With r2SCAN+rVV10, we obtain for a loss peak (mostly the symmetric C-H stretch of CH3 bonded to Si) in the infrared difference spectrum (after less before, reacting groups only, field normal to the surface, 20 cm-1 line width) of the step O-SiMe3* + ZrCl4 → O-ZrCl3* + SiMe3Cl (earlier: SiMe3(NMe2) binds at O-H and loses NMe2 as HNMe2) on α-cristobalite SiO2(101) with 4.9 single silanols per nm² (1.6 nm² cell) (remark: such values missed their lab check in r2SCAN+rVV10; the product may have lower forms) a harmonic vibrational wavenumber ν̃ of 3010 cm^-1.
Calculations on the band of the umbrella of SiH3 bonded to C (one mode per cell) at the reacting site after the step Si2H6(g) → SiH3* + SiH3* (at the two atoms of one dimer (bare Si and bare C)) on otherwise H-passivated Si(001)-(2×1) surface (supercell cross-section 2.4 nm²) with r2SCAN+rVV10 (remark: the product may have lower forms) yield a harmonic vibrational wavenumber ν̃ of 930 cm^-1 and a harmonic frequency of the deuterated isotopologue (D replacing H) of 679 cm^-1.
With PBEsol, we obtain for the band of the symmetric C-H stretch of CH3 bonded to C (one mode per cell) at the reacting site after the step N-H* + Ru(EtCp)(dmpd) → N-Ru(EtCp)* + Hdmpd (dmpd = 2,4-dimethylpentadienyl) on (0001) face of beta-Si3N4 carrying 6.0 NH2 sites and 6.0 NH sites per nm² (supercell cross-section 1.5 nm²) (remark: such values missed their lab check in r2SCAN+rVV10; the product may have lower forms) a harmonic vibrational wavenumber ν̃ of 2948 cm^-1.
With rev-vdW-DF2, we obtain for the band of the bend of OH bonded to two La and Mo (the lower in wavenumber of 2 such; one mode per cell) at the reacting site after the step O-H* + MoO2Cl2 → O-MoO2Cl* + HCl on hydroxylated hexagonal La2O3(0001) surface with 10.0 OH/nm² (supercell cross-section 1.2 nm²) (remark: such values missed their lab check in r2SCAN+rVV10; one of several forms of this termination; the product may have lower forms) a harmonic vibrational wavenumber ν̃ of 784 cm^-1.
Calculations on the band of the symmetric Ru-O stretch of O bonded to three Ru (4 modes per cell) on (2×2)-O/Ru(0001), 0.25 ML in hcp hollow sites (supercell cross-section 1.0 nm²) with rev-vdW-DF2 (remark: such values missed their lab check in r2SCAN+rVV10) yield an intensity-weighted ⟨ν̃_harm⟩ of 522 cm^-1.
Calculations on B incorporated on the Si sublattice neighboring B incorporated on the C sublattice in 4H-SiC in P63mc (4H polytype, charge 0, Cs symmetry, local vibrational mode: the highest of 2, mostly of atoms other than the defect's B and B, in a phonon gap) with RPBE at r2SCAN's lattice (remark: its lab check passed, but had no case like this) yield an ω_harm of 684 cm^-1.
Calculations on the band of the N-C stretch of CH3 bonded to N (mixed with the N-C stretch of CH2 bonded to C and N; C-C stretch of CH3 bonded to C; the highest in wavenumber of 3 such; one mode per cell) at the reacting site after the step N-H* + Hf(NEtMe)4 → N-Hf(NEtMe)3* + HNEtMe on AlN(10-10) with NH2 and H coadsorbed one per site on all first-layer Al and N atoms respectively (supercell cross-section 0.9 nm²) with PBEsol (remark: the product may have lower forms) yield a harmonic vibrational wavenumber ν̃ of 1141 cm^-1.
With r2SCAN, we obtain for a H interstitial defect neighboring C incorporated on the O sublattice in polar orthorhombic HfO2 in Pca21 (charge +1, at a 3-fold site of O, C1 symmetry, local vibrational mode: the 4th highest of 4, a bend or wag of H across its bond to C) (remark: its lab check passed, but had no case like this; may lie within the host's longitudinal optical band) an ω_harm of 805 cm^-1.
Calculations on the O self-interstitial neighboring Si incorporated on the Zr sublattice in baddeleyite (ZrO2) (charge -2, at a 3-fold site of O, C1 symmetry, local vibrational mode: the 3rd highest of 3) with RPBE at r2SCAN's lattice (remark: its lab check passed, but had no case like this; may lie within the host's longitudinal optical band) yield a harmonic mode frequency ω (72-site supercell, Brillouin zone sampled at one point) of 837 cm^-1.
Calculations on the band of the Al-O stretch of O bonded to Al and two Zn (one mode per cell) at the reacting site after the step O-AlCl2* + H2O → O-AlCl(OH)* + HCl (earlier: AlCl3 monomer binds at O-H and loses Cl as HCl) on amorphous InGaZnO4 with 6.9 OH per nm² (1.2 nm² cell) with rev-vdW-DF2 (remark: such values missed their lab check in r2SCAN+rVV10; one small patch, and a learned potential made the glass; the product may have lower forms) yield a harmonic vibrational wavenumber ν̃ of 801 cm^-1.
With r2SCAN, we obtain for a F interstitial defect neighboring a single vacancy in diamond-cubic Ge in Fd-3m (at the measured lattice, charge +1, Cs symmetry, local vibrational mode: the only one, mainly a stretch of Ge-F) (remark: a nearby empty level may soften the modes too much; the cell may be too small; may depend on the cell's size and k-points) an ω_harm of 488 cm^-1.
Calculations on B incorporated on the Ga sublattice neighboring As incorporated on the N sublattice in wurtzite GaN in P63mc (charge +4, C1 symmetry, local vibrational mode: the highest of 5 found about its light atoms, an asymmetric N-B-N stretch) with HSE06 at r2SCAN's lattice (remark: further local modes may be missing) yield an ω_harm of 1176 cm^-1.